Relaxed structures from a DFT study of the reaction O-H* + O-ZnEt* → (O)2Zn* + C2H6 (later ligand exchange; following O-H* + ZnEt2 → O-ZnEt* + C2H6; the grafted Zn is bonded to two O of the surface) on amorphous InGaZnO4 with 6.9 OH per nm²

They can include metastable forms and reference structures, such as a clean host or a free molecule. Learned potentials proposed many of the starting structures, and made any amorphous part.

A slab (C2Ga12H18In12O55Zn13), relaxed in r2SCAN+rVV10 with the first 49 atoms held:
112
Lattice="10.829 0 0 0.3179 10.7511 0 0 0 27.5" pbc="T T F"
H 6.159 1.301 6.038
H 9.985 6.903 6
O 6.706 1.677 6.732
H 1.832 8.44 6.737
O 10.09 6.826 6.95
O 8.868 9.609 7.05
H 6.772 5.285 7.134
O 2.513 8.651 7.381
H 3.297 10.146 7.561
Zn 3.717 7.121 7.902
Zn 6.086 3.032 8.03
O 6.423 4.947 7.963
O 2.601 5.678 8.016
In 7.698 0.346 8.124
Zn 0.766 6.134 8.088
Ga 9.493 8.29 8.071
O 3.888 10.652 8.162
O 5.386 7.717 8.442
O 4.489 2.702 9.114
O 0.259 7.92 9.051
O 1.716 3.176 9.243
Zn 1.709 9.127 9.236
Ga 4.83 9.322 9.173
O 7.258 2.042 9.269
In 2.622 1.39 9.402
H 9.552 5.044 9.396
O 10.501 5.272 9.447
O 8.415 7.617 9.45
O 6.345 10.305 9.376
In 3.377 4.463 9.578
In 6.727 6.307 9.645
O 9.246 10.39 9.787
O 0.994 0.127 9.881
O 3.435 8.629 10.243
In 5.629 1.426 10.6
O 8.09 4.944 10.619
O 4.987 5.459 10.582
Ga 10.218 0.599 10.681
O 9.913 2.411 10.734
Zn 8.079 2.971 10.749
In 10.23 7.105 10.838
In 7.68 9.351 10.783
In 0.573 3.853 10.89
O 3.678 0.929 11.12
O 2.184 5.177 11.183
Zn 4.381 7.155 11.381
O 6.287 7.765 11.385
O 6.467 2.804 11.964
Zn 2.419 8.978 11.968
O 0.553 8.511 11.887
O 6.583 0.073 11.977
O 1.541 2.361 12.128
O 10.399 5.539 12.208
Zn 5.67 4.572 12.291
Ga 8.682 4.975 12.437
O 9.958 0.342 12.525
O 8.749 8.316 12.492
Ga 2.895 1.187 12.87
O 3.301 7.315 12.891
Ga 7.085 7.527 13.06
Ga 10.278 9.34 13.104
O 8.907 3.3 13.203
O 7.182 5.708 13.211
In 2.313 5.428 13.279
O 3.079 10.108 13.303
In 10.752 2.175 13.453
In 6.554 1.28 13.594
O 4.271 4.613 13.667
O 4.454 1.654 13.892
O 6.008 8.396 14.243
Zn 4.07 8.598 14.174
O 1.608 1.295 14.46
O 0.98 4.058 14.524
Ga 4.741 3.248 14.772
O 1.357 6.589 14.821
O 10.761 9.6 14.862
O 7.43 0.026 15.048
O 6.613 2.952 15.017
Ga 8.413 3.399 15.015
H 1.864 7.341 15.229
Zn 1.92 10.254 15.219
O 9.73 2.132 15.452
O 9.131 5.009 15.499
Ga 6.933 9.234 15.604
Zn 9.225 0.32 15.732
Ga 0.233 5.375 15.731
O 2.889 8.657 15.724
O 8.239 8.035 16.014
In 1.51 2.549 16.088
O 3.63 3.159 16.28
Zn 10.253 8.473 16.367
Ga 8.533 6.336 16.671
H 3.715 3.901 16.892
O 5.599 9.572 16.852
H 5.397 10.514 16.892
O 1.481 0.684 17.049
O 10.363 6.685 16.971
O 0.938 4.263 17.17
Zn 3.874 8.343 17.249
O 10.057 10.159 17.403
H 0.68 0.434 17.535
H 4.727 5.39 17.782
O 7.325 5.601 17.764
H 0.467 4.313 18.007
H 9.417 10.124 18.119
H 2.999 5.532 18.171
H 6.784 6.251 18.222
C 4.01 5.74 18.533
C 4.197 7.238 18.808
H 5.206 7.443 19.186
H 4.171 5.128 19.427
H 3.517 7.554 19.605

A slab (Ga12H12In12O55Zn13), relaxed in r2SCAN+rVV10 with the first 49 atoms held:
104
Lattice="10.829 0 0 0.3179 10.7511 0 0 0 30" pbc="T T F"
H 6.159 1.301 6.038
H 9.985 6.903 6
O 6.706 1.677 6.732
H 1.832 8.44 6.737
O 10.09 6.826 6.95
O 8.868 9.608 7.05
H 6.772 5.285 7.134
O 2.513 8.651 7.381
H 3.297 10.146 7.561
Zn 3.717 7.121 7.902
Zn 6.086 3.032 8.03
O 6.423 4.947 7.963
O 2.601 5.678 8.016
In 7.698 0.346 8.124
Zn 0.766 6.134 8.088
Ga 9.493 8.29 8.071
O 3.888 10.652 8.162
O 5.386 7.717 8.442
O 4.489 2.702 9.114
O 0.259 7.92 9.051
O 1.716 3.176 9.243
Zn 1.709 9.127 9.236
Ga 4.83 9.322 9.173
O 7.258 2.042 9.269
In 2.622 1.39 9.402
H 9.552 5.044 9.396
O 10.501 5.272 9.447
O 8.415 7.617 9.45
O 6.345 10.305 9.376
In 3.377 4.463 9.578
In 6.727 6.307 9.645
O 9.246 10.39 9.787
O 0.994 0.127 9.881
O 3.435 8.628 10.243
In 5.629 1.426 10.6
O 8.09 4.944 10.619
O 4.987 5.459 10.582
Ga 10.218 0.599 10.681
O 9.913 2.411 10.734
Zn 8.079 2.971 10.749
In 10.23 7.105 10.838
In 7.68 9.351 10.783
In 0.573 3.853 10.89
O 3.678 0.929 11.12
O 2.184 5.177 11.183
Zn 4.381 7.154 11.381
O 6.286 7.765 11.385
O 6.467 2.804 11.964
Zn 2.419 8.978 11.968
O 0.574 8.496 11.882
O 6.576 0.068 11.963
O 1.551 2.363 12.158
O 10.375 5.556 12.197
Zn 5.672 4.56 12.309
Ga 8.675 4.958 12.439
O 8.777 8.334 12.427
O 9.996 0.375 12.532
Ga 2.903 1.208 12.864
O 3.281 7.328 12.908
Ga 10.28 9.368 13.045
Ga 7.147 7.531 13.072
O 8.912 3.306 13.243
O 7.19 5.709 13.227
In 2.358 5.418 13.293
O 3.015 10.127 13.324
In 10.802 2.245 13.53
In 6.54 1.226 13.596
O 4.272 4.531 13.67
O 4.453 1.587 13.885
Zn 4.155 8.65 14.091
O 6.039 8.484 14.166
O 0.865 4.267 14.352
O 1.655 1.384 14.557
Ga 4.701 3.162 14.822
O 10.875 9.574 14.78
O 6.574 2.849 15.024
Ga 8.356 3.254 15.035
O 7.801 10.734 15.03
Zn 1.935 10.246 15.131
O 9.736 2.051 15.443
O 2.238 6.281 15.426
O 8.402 7.861 15.426
H 2.551 7.204 15.619
Ga 7.069 9.14 15.554
Zn 9.272 0.246 15.72
O 9.024 4.752 15.783
O 3.112 8.751 15.75
Ga 10.94 5.044 15.873
Zn 10.34 8.344 16.138
O 3.675 3.235 16.341
In 1.684 2.302 16.377
Zn 2.833 4.894 16.507
Ga 8.499 6.358 16.527
H 3.651 8.953 16.526
O 10.395 6.594 16.765
O 1.529 0.369 17.083
O 1.109 4.104 17.146
O 6.064 9.074 17.069
O 10.036 9.933 17.303
H 0.714 0.118 17.546
H 6.092 9.886 17.583
O 7.171 6.278 17.708
H 6.721 7.135 17.749
H 9.425 9.86 18.041
